Simulation summary

crystal  space group  theory  bulk modulus [GPa]
monoclinic Ga3AlZnPd3Sr2  Cm  PET-OMat-S (machine-learned potential)  70
hexagonal Co3Rh  P63/mmc  r²SCAN  231
monoclinic Ag2MgSiTe2S2  C2  GGA-PBEsol  52
monoclinic Cu5NiPt4  C2/m  EAM (force field)  178